With r²SCAN on HSE06 geometries, we obtain for Cr on Ga's site in β-Ga2O3 (C2/m) (charge 0, spin 3/2, on the Ga site with 6 O at a mean 2.00 Å, about Cs symmetry, nucleus: Ga with 4 O at 1.83 to 1.86 Å, 3.3 Å from the atom with the most spin) a ⁶⁹Ga quadrupole coupling constant of 15.1 MHz and a spin density integrated over the atom's Voronoi cell of 0.003 electrons.